DFT results

r2SCAN gives the potassium thulium yttrium oxide K2TmYO4 (space group P2/m) a volume of 15.7 Å³ per atom.
r2SCAN gives the scandium tungsten nitride ScWN3 (space group R3c) (remark: elastically unstable) a density of 7.78 g/cm³.
r2SCAN predicts that SrPd2GaSn intermetallic (space group P4/nmm) has a formation energy of -0.74 eV per atom.
r²SCAN+rVV10 gives C10H16CaCuO10 (space group P-1) an electrons per atom (filled shells, O 2p) of 4.8 and a band centre from the valence band top (filled shells, O 2p) of -3.83 eV.
r2SCAN predicts that Y3(SeO3)4F (space group P6_3) has a mean Bader basin volume (Y) of 12.2 Å³, a mean Bader basin volume (Se) of 17.6 Å³, a mean Bader basin volume (O) of 15.3 Å³ and a mean Bader basin volume (F) of 12.8 Å³.
r²SCAN+U shifted to the HSE06 gap predicts that the cesium manganese gallium fluoride CsMnGaF6 (space group Imma) has an onset of direct absorption at 1 per μm of 5.60 eV, a computed onset above band gap of 0.97 eV, an onset of direct absorption at 10 per μm of 8.69 eV, a direct absorption at 589 nm of 0.00 per μm and an efficiency of an ideal solar cell 0.5 μm thick by direct absorption of 0.0 %.
r2SCAN predicts that Hf3Zr3FeSn2 intermetallic (space group P-62m) has a field gradient Vzz (Hf) of 17.0 ×10²¹ V/m², a field gradient's asymmetry (Hf) of 0.52, a quadrupole coupling size (Hf) of 1387 MHz, a highest NQR line (Hf) of 289 MHz, a field gradient Vzz (Zr) of -4.67 ×10²¹ V/m² and a field gradient's asymmetry (Zr) of 0.08.
r²SCAN+rVV10 gives C9H15BN8 (space group P-1) a distance to the next valence band of 0.05 eV.